| formula | symmetry | system | theory | remark | κL (300 K, defect IFC perturbation only) [W m-1 K-1] |
|---|---|---|---|---|---|
| 3C-SiC | F-43m | Ba_Si defect, defect density 1e20 cm-3, +2 charge state, 4 unpaired spins, electron-phonon scattering not included | r2SCAN + T-matrix and Boltzmann transport | this method missed its lab check on dopants that give free carriers; the defect's scattering is probably a little low; leaves out scattering by the defect's spin or reorientation; may not be converged in the phonon mesh | 221 |